Calculated properties

P63mc BeO (10-10) on Fm-3m PbS (100) by r²SCAN+rVV10 with HSE06 band edges → VBM of BeO relative to PbS -3.65 eV, CBM of BeO relative to PbS 5.50 eV
Fm-3m LiF(100) on I-4 ZnAl2Se4(001), fit 2 by r²SCAN+rVV10 with HSE06 band edges → VBM of LiF relative to ZnAl2Se4 -5.36 eV, CBM of LiF relative to ZnAl2Se4 3.26 eV
P-3m1 HfS2 (0001) on Fm-3m Mg2Sn (111) by r²SCAN+rVV10 with HSE06 band edges → VBM of HfS2 relative to Mg2Sn -1.76 eV, CBM of HfS2 relative to Mg2Sn 0.0465 eV
Fm-3m Cs2SnCl6 (110) on Fd-3m Bi2Sn2O7 (110) by r²SCAN+rVV10 with HSE06 band edges → VBM of Cs2SnCl6 relative to Bi2Sn2O7 -1.25 eV, CBM of Cs2SnCl6 relative to Bi2Sn2O7 -0.843 eV